First-principles data

## c-In2O3, mercury-on-indium substitution (Hg_In), charge 0, spin 1/2, on the In site with 6 O at a mean 2.19 Å, about C2 symmetry, nucleus: In with 6 O at 2.12 to 2.23 Å, 2.23 Å from the atom with the most spin, mean of 2 alike
DD-PBE0 on HSE06 geometries results
remark: the isotropic part lacks core polarization
indium-115 isotropic HFC constant: -60.5 MHz
¹¹⁵In anisotropic HF coupling A_aniso (A∥ = A_iso + 2A_aniso): -0.60 MHz